Simulation summary

r²SCAN+rVV10 gives Ag3 Pd2 (space group R-3m, #166) a volume of 15.9 Å³/atom.
r2SCAN meta-GGA gives InGa2Al3Sb6 (space group P3m1) (at 2 GPa) a volume of 29.1 Å³/atom.
DFT (PBEsol) gives Ag1 Li1 O4 S1 (space group I-4, #82) a volume of 13.8 Å³/atom.
DFT (PBEsol) gives As2 Cs1 H2 Rb1 (space group Cm, #8) (remark: doubtful: it relaxed to a cell whose proportions differ from the given one's by over 8%) a volume of 26.3 Å³/atom.
PET-OMat-S (machine-learned potential) gives BaSrICl3 (space group R3m) a volume of 36.6 Å³/atom.
HSE06 hybrid DFT gives Nb1 Ru6 Si4 W1 (space group I4/mmm, #139) a volume of 13.1 Å³/atom.
PET-OMAD-S+D3(BJ) (machine-learned potential) predicts that H1 I1 O1 Zr1 (space group R-3m, #166) (under an applied pressure of 8 GPa) has a volume of 13.5 Å³/atom.
r2SCAN meta-GGA predicts that P1 Pd1 Sr1 (space group I4_1md, #109) has a volume of 21.7 Å³/atom.
HSE06 hybrid DFT gives Ir1 Nb2 Pt5 (space group I4/mmm, #139) (uniaxial [100] strain of -3%) a volume of 15.2 Å³/atom.
AM05 gives ordered Ge0.3Si0.7 (space group R3m, #160) a volume of 20.9 Å³/atom.
HSE06 hybrid DFT gives ZrTa2Rh9 (space group P-3m1) (+2% uniaxial strain along [11-20]) a volume of 14.6 Å³/atom.
GFN1-xTB (tight binding) predicts that Ga2 In1 P3 (space group P6_3mc, #186) has a volume of 23.5 Å³/atom.